Calculated properties

TASK on r2SCAN geometries run on Zn2SnO4 (P4122) with 12.5% Si substitution for Zn (3.1×10²¹ cm⁻³), charge-neutral periodic doping, site bonded to 4 oxygen atoms, cell fixed to the undoped r2SCAN lattice, dopant site symmetry 1, no spin-orbit interaction (remark: not checked against measurements; the host is distorted throughout the cell) finished: theoretical energy gap between the highest occupied and lowest unoccupied bands of the doped cell on the k-point mesh = 1.037 eV
HSE06 ΔSCF on r2SCAN+rVV10 geometries run on H-terminated Si(100)-(2×1) (one H per dimer atom), N atom (in NO; bonded to O, and to 2 Si of the surface) of reacted NO (inserted into a surface Si-Si bond), surface coverage 0.85 nm⁻² (remark: not checked against measurements; other products may be lower; less sure, as electrons probably drifted into a level that the hole pulls down) finished: E_B(N 1s) − E_B(N 1s of N bonded to 3 H in gas-phase NH3) = -1.53 eV
PBEsol ΔSCF on r2SCAN+rVV10 geometries run on amorphous HfO2 surface at a coverage of 6.7 OH per nm², Si atom (bonded to 2 F, and to O of the surface) of intact adsorbed SiF2, surface coverage 0.84 nm⁻² (remark: its lab check passed, but had no case like this; one small patch, and a learned potential made the glass) finished: binding energy E_b of the silicon 2p3/2 level with respect to the vacuum level of the surface without adsorbates (calibrated to one measured line) = 106.64 eV
DFT-r2SCAN run on a-InGaZnO (In:Ga:Zn = 2:1:3), O atom (bonded to 4 In; 3.93 Å from the defect) at interstitial H (charge -1; as a hydroxyl; nearest metals Zn at 2.3 Å, In at 2.5 Å, Zn at 2.6 Å, In at 2.8 Å and In at 2.8 Å) (remark: not checked against measurements; a learned potential made the glass; it may ionize in a larger cell; metals trap two of the electrons, and in HSE06 such forms are almost never as stable as charge +1; without the cell's charged background, about 0.2 eV higher per unit of positive charge; with the core hole its sign may differ) finished: initial-state oxygen 1s core-electron binding energy minus its mean value in the film without defects = 0.39 eV, O 1s binding energy shift in the initial-state approximation, relative to the same atom without the defect = 0.24 eV
DD-PBE0 on HSE06 geometries run on 4H-SiC [P63mc], Al on Si's site next to B on Si's site, 4H polytype, charge -1, spin 1/2, on the hexagonal site of Si and the quasi-cubic site of Si, about Cs symmetry, nucleus: B with 3 C at 1.60 to 1.66 Å, part of the defect, 2.5 Å from the atom with the most spin finished: isotropic component of the boron-11 hyperfine interaction = -0.26 MHz, ¹¹B anisotropic hyperfine constant b (A∥ = a + 2b) = 0.67 MHz, nuclear quadrupole coupling constant of ¹¹B = 3.74 MHz, spin-up minus spin-down electron count in the atom's Voronoi cell = 0.007 electrons
PBEsol on HSE06 geometries run on monoclinic Ga2O3, Fe_Ga-F_O, charge 0, spin 2, on the O site with 3 Ga at a mean 1.91 Å and the Ga site with 6 O at a mean 2.00 Å, about C1 symmetry finished: summed spin population Σρ(F) = 0.04 electrons, summed spin population Σρ(Fe) = 3.64 electrons, summed spin population Σρ(Ga) = -0.01 electrons, summed spin population Σρ(O) = 0.34 electrons
r2SCAN+rVV10 with HSE06 band edges run on rock-salt PbSe [Fm-3m, #225], F_Se defect, under the most favourable growth conditions for the dopant, Δμ_F = -3.89 eV and Δμ_Se = -1.33 eV relative to the elemental phases (remark: not checked against measurements) finished: formation energy at the VBM for charge state +1 = 0.32 eV, defect formation enthalpy with the Fermi energy at midgap = 0.68 eV
LAK on r2SCAN geometries run on a-InGaZnO (In:Ga:Zn = 1:2:1), Ga atom (neighbours O at 1.86, 1.87 and 1.90 Å; H at 1.56 Å; nearest metal Ga at 2.99 Å; 1.56 Å from the defect) at interstitial H (charge -1; as H on metal; nearest metals Ga at 1.6 Å, Zn at 2.2 Å, Zn at 2.6 Å, Ga at 3.1 Å and Ga at 3.2 Å) (remark: such values missed their lab check; a learned potential made the glass; usually not the lowest form at this charge; includes a lasting rearrangement of the glass) finished: gallium-71 quadrupolar coupling C_Q = -20.0 MHz, asymmetry parameter of the nuclear quadrupole interaction = 0.67
r2SCAN on HSE06 geometries run on hexagonal GaN, Cd_Ga-Ca_Ga, charge +1, spin 3/2, about C1 symmetry, nucleus: Ga with 4 N at 1.92 to 1.96 Å, 1.96 Å from the atom with the most spin, the lower in isotropic coupling's size of 2 such (remark: a state with opposed spins is lower; the ground state is unsure; the isotropic part lacks core polarization; in a test radical the isotropic part was over 25% off the all-electron value) finished: isotropic hf interaction constant a of ⁶⁹Ga = -30.5 MHz, anisotropic part (A∥ − a_iso)/2 of the ⁶⁹Ga hyperfine interaction = 0.77 MHz
B3LYP-D4/C-PCM with 12 explicit outer waters run on aqueous [Cu(C2H6O2)(H2O)2]⁺, T-shaped, singlet, ligand bound by 1 alcohol OH, protonated at alcohol O and coordinated alcohol O; ligand, in any protonation state: ethylene glycol finished: d_mean(Cu–OH_alc) = 2.328 Å, mean bond length ⟨Cu–O_w⟩ = 1.954 Å, total number of HBs donated to the outer solvating waters = 5, no. of H-bonds accepted from outer H₂O = 2
DFT-PBEsol run on α-cristobalite SiO2(101) surface with 4.9 single silanol groups per nm², band of the bend of CH bonded to two C and Ir (mixed with the rock of CH2 bonded to two C; the 7th highest in wavenumber of 8 such; one mode per cell) at the reacting site after the step O-H* + Ir(EtCp)(cod) → O-Ir(cod)* + EtCpH (cod = 1,5-cyclooctadiene), cell covering 1.6 square nanometres (remark: not checked against measurements; another conformer than in r2SCAN+rVV10; the product may have lower forms; rough, from few k-points) finished: per-cell infrared absorption intensity summed over x and y in the surface plane = 25 km/mol
PBEsol ΔSCF on r2SCAN+rVV10 geometries run on bare Pt(111) surface, C atom (in CH3; bonded to 3 H, and to Pt of the surface) of the adsorbed product of the step SiMe3* → SiMe2* + Me* (earlier: SiMe3(NMe2) dissociates at its bond to NMe2), surface coverage 0.94 nm⁻² (remark: its lab check passed, but had no case like this; the program warned about the relaxation's electronic state; the product may have lower forms) finished: C 1s BE (vs. E_F, one-point calibration to experiment) = 283.20 eV
HSE06 ΔSCF run on HfO2/SiO2 on Si0.75Ge0.25(001) strained to Si, Si atom (bonded to 2 O at 1.64 to 1.66 Å, 1 Si at 2.31 Å and 1 Ge at 2.33 Å; bonded to the added O; 0.7 Å into the Si0.75Ge0.25 from the Si0.75Ge0.25/SiO2 interface at the channel's upper face) at a Si dangling bond (backed by one Ge, one O and one Si) with added OH (charge 0; 0.2 Å into the amorphous SiO2 from the Si0.75Ge0.25/SiO2 interface at the channel's upper face) in a stack (remark: atoms' shifts narrowly missed their lab check; one small model of the interface; the alloy is an ordered stand-in; the frozen core made Si's shifts 12% too large in test molecules) finished: Si 2p core-level shift relative to the mean binding energy inside defect-free Si0.75Ge0.25 = 1.44 eV
harmonic transition-state theory on rev-vdW-DF2 run on reaction Ru(dmpd)2* → Ru(dmpd)* + dmpd* on Ru(0001) precovered with 3.8 NH per nm², 1.59 nm² cell, dmpd: 2,4-dimethylpentadienyl (remark: this method missed its lab check on clean surfaces' barriers; the path may rise further; only an estimate, as no saddle converged; may be too fast, as any rise to the separated fragments isn't counted) finished: log10 of the forward rate constant in s⁻¹ at 200 °C = 8.5, log10 of the forward rate constant in s⁻¹ at 300 °C = 9.1, log10 of the forward rate constant in s⁻¹ at 400 °C = 9.6
BEEF-vdW on rescaled rev-vdW-DF2 geometries run on atomic F adlayer on the Si-terminated IrSi(011) surface, b < a < c, F coverage 5.1 nm⁻² (remark: the same calculation in rev-vdW-DF2 missed its lab check on pure metals) finished: average F adsorption energy referenced to gaseous HF less half a H2 molecule, negative if exothermic = -1.58 eV
rev-vdW-DF2 + harmonic transition-state theory run on in-diffusion of F at Ni-terminated δ-Ni2Si(100), axis order b < a < c, weakest-bound atom of the adsorbed F layer, 5.7 nm⁻² or 3 per cell, with the others on the surface, most stable surface site to most stable site (depth ≤ 2.15 Å) (remark: not checked against measurements; the saddle leads to a state with another adatom moved) finished: lg(k/s⁻¹) at 200 °C = -20.5, lg(k/s⁻¹) at 300 °C = -14.8, lg(k/s⁻¹) at 400 °C = -10.7
PBEsol at r2SCAN's lattice run on monoclinic ZrO2 [P21/c], C on O's site next to Sr on Zr's site, charge +2, at a 3-fold site of O, C1 symmetry, local vibrational mode: the 3rd highest of 3 (remark: its lab check passed, but had no case like this; the structure may be metastable in r2SCAN) finished: harmonic vibrational frequency = 828 1/cm
rev-vdW-DF2 on r2SCAN+rVV10 geometries run on glassy SrTiO3, reaction Ti-O + NH3 → Ti-NH2 + H-O of one molecule with one Ti-O bond, at a single typical bond 1.83 Å long, where the attacked titanium has 5 Ti–O bonds and the leaving oxygen has 2 O–Ti and 2 O–Sr bonds, the reacting one at 90°, 94° and 129° to the others (remark: not checked against measurements; a learned potential made the glass; other bonds change too; the search is unsure in glasses with a metal) finished: energy of the molecular precursor state relative to the gas-phase molecule plus the empty glass = 0.84 eV
PBEsol on r2SCAN geometries run on initially bare β-Si3N4(10-10), then modified (added HF: 0.8 per nm²), recoil ejection of NH from the surface, recoil group: whole NH, direction: outward normal, N-Si bonds to surface: 2, depth of group's N below highest atom: 2.06 Å, cell: 1.32 nm², temperature: 0 K (remark: not checked against measurements) finished: ΔE for removal of neutral NH to infinity (all atoms frozen) = 7.31 eV
G0W0@ωB97X-D3(BJ)//ωB97X-D3(BJ) run on gaseous BH(OMe), name: hydrido(methoxo)boron (remark: not checked against measurements) finished: binding energy of occupied level 7 counted down from the HOMO, degenerate levels counted once = 16.5 eV, binding energy of occupied level 8 counted down from the HOMO, degenerate levels counted once = 16.6 eV, binding energy of occupied level 9 counted down from the HOMO, degenerate levels counted once = 18.4 eV, binding energy of occupied level 10 counted down from the HOMO, degenerate levels counted once = 23.6 eV, binding energy of occupied level 11 counted down from the HOMO, degenerate levels counted once = 32.5 eV
r2SCAN-D4/SMD//B3LYP-D4 run on splitting of the silicon–nitrogen bond of SiF2-NH in the SiF2NH(SiH2NH)3 ring, a molecular model of silicon nitride, on reaction with HF in water, 3 additional explicit H₂O, etchant at 1 mol L⁻¹, associative reaction path (remark: this method missed its lab check) finished: Int3 adduct free energy vs. free reactants (25 °C) = 5.6 kJ/mol, ΔG_IM4 relative to the sum of the isolated reactants (adduct, T = 25 °C) = 5.7 kJ/mol, Gibbs free energy change at 25 °C from the separated reactants to transition state 4 (in which 3 H transfers occur) = 9.3 kJ/mol, ΔG of the fifth intermediate (adduct) vs. separated reactants at 25 °C = -50.9 kJ/mol, G(TS5, Si–N cleavage) − G(separated reactants) at 25 °C = -20.1 kJ/mol, Gibbs free energy of the product complex relative to the separated reactants at 25 °C = -53.4 kJ/mol
HSE06 on r2SCAN geometries run on cubic ZnS (F-43m) with In/(In+Zn) = 6.25% (1.6×10²¹ cm⁻³), periodically doped with neutral impurities, r2SCAN cell parameters from before doping, excluding SOC (remark: not checked against measurements) finished: mean energy of the minority-spin In s level in the conduction band (above the valence band edge) = 3.81 eV, bottom of the minority-spin In s level in the conduction band (above the valence band edge) = 3.73 eV, top of the minority-spin In s level in the conduction band (above the valence band edge) = 3.83 eV, filling of the minority-spin In s level in the conduction band = 0.0 %, share on In of the minority-spin In s level in the conduction band = 42 %
r2SCAN-D4//ωB97X-D3(BJ) run on gas-phase oxidative-addition pathway from Pt(CH2CHCH2)2 + CH3OH to PtH(CH2CHCH2)2(CH3O) (remark: the same calculation in ωB97M-V missed its lab check on activation energies) finished: 298 K activation enthalpy for the singlet channel measured from the separated-reactant asymptote = 157.3 kJ/mol
BEEF-vdW on rescaled rev-vdW-DF2 geometries run on migration of atomic nitrogen into the Rh(211) stepped surface, N areal density 1.4 nm⁻², initial state: most stable surface site, final state: most stable subsurface site no deeper than 2.15 Å (remark: the same calculation in rev-vdW-DF2 missed its lab check) finished: overall classical barrier height (ZPE excluded) = 1.45 eV